With r²SCAN, we obtain for the (110) face of Mg-Mn-Rh-Pt compound MgMnRhPt (F$\bar{4}$3m) (4.3 Å slab) (remark: doubtful: it includes the strain energy of another functional's geometry) a surface energy of 1.70 J/m2.